NbW6Mo5 (Immm, #71); HSE06; calculated electronic band gap 0.00 eV
CaScCuS2Te (Cmcm, #63), neutral Ca vacancy defect, 36-atom supercell, elemental reference states; SevenNet-0 (machine-learned potential); defect formation energy 3.41 eV